Simulation summary

When Cd2OS (I-42d, tetragonal) is calculated with r2SCAN meta-GGA (remark: with a line 85% as strong at 386 cm⁻¹), the position of the strongest infrared absorption line is 245 cm^-1.
When stibnite S3Sb2 (Pnma, orthorhombic) is calculated with r2SCAN+rVV10, the position of the strongest infrared absorption line is 111 cm^-1, the IR intensity of the strongest mode is 1521 km/mol per formula unit, the volume-normalized sum of all IR mode intensities is 32.06 km/mol per Å³, the strongest IR peak intensity normalized to the sum of all IR intensities is 38 % and the maximum phonon frequency ω_max at the Gamma point (no NAC) is 343 cm^-1.
When MgWO4 (P2/c) is measured, the highest zone-centre phonon is 916.8 cm⁻¹ (wolframite, 298 K, highest Raman-active mode, Ag; infrared modes not listed, Raman spectroscopy). When wolframite-type MgWO4 (P2/c) is calculated with r2SCAN+rVV10, the position of the strongest infrared absorption line is 571 cm^-1, the IR intensity of the strongest mode is 1253 km/mol per formula unit, the volume-normalized sum of all IR mode intensities is 86.61 km/mol per Å³, the strongest IR peak intensity normalized to the sum of all IR intensities is 22 % and the maximum phonon frequency ω_max at the Gamma point (no NAC) is 921 cm^-1.
When La2NiO6Zn (R-3, rhombohedral) is calculated with r2SCAN+U, the position of the strongest infrared absorption line is 597 cm^-1, the IR intensity of the strongest mode is 1905 km/mol per formula unit, the volume-normalized sum of all IR mode intensities is 70.36 km/mol per Å³, the strongest IR peak intensity normalized to the sum of all IR intensities is 24 % and the maximum phonon frequency ω_max at the Gamma point (no NAC) is 659 cm^-1.
We ran r2SCAN+U on F4MnSn (P-1, triclinic) and found that its position of the strongest infrared absorption line is 380 cm^-1, its IR intensity of the strongest mode is 309 km/mol per formula unit, its volume-normalized sum of all IR mode intensities is 22.19 km/mol per Å³, its strongest IR peak intensity normalized to the sum of all IR intensities is 16 % and its maximum phonon frequency ω_max at the Gamma point (no NAC) is 452 cm^-1.
We ran r2SCAN+U on mcbirneyite (Cu3O8V2) and found that its position of the strongest infrared absorption line is 722 cm^-1, its IR intensity of the strongest mode is 3302 km/mol per formula unit, its volume-normalized sum of all IR mode intensities is 69.20 km/mol per Å³, its strongest IR peak intensity normalized to the sum of all IR intensities is 31 % and its maximum phonon frequency ω_max at the Gamma point (no NAC) is 916 cm^-1.
We ran r2SCAN meta-GGA on ZrNb2O7 (Pa-3) and found that its position of the strongest infrared absorption line is 717 cm^-1, its IR intensity of the strongest mode is 9256 km/mol per formula unit, its volume-normalized sum of all IR mode intensities is 85.71 km/mol per Å³, its strongest IR peak intensity normalized to the sum of all IR intensities is 55 % and its maximum phonon frequency ω_max at the Gamma point (no NAC) is 990 cm^-1.
We ran r2SCAN+U on double perovskite MnMoO6Sr2 (P21/c, monoclinic) and found that its position of the strongest infrared absorption line is 560 cm^-1, its IR intensity of the strongest mode is 1524 km/mol per formula unit, its volume-normalized sum of all IR mode intensities is 95.75 km/mol per Å³, its strongest IR peak intensity normalized to the sum of all IR intensities is 12 % and its maximum phonon frequency ω_max at the Gamma point (no NAC) is 764 cm^-1.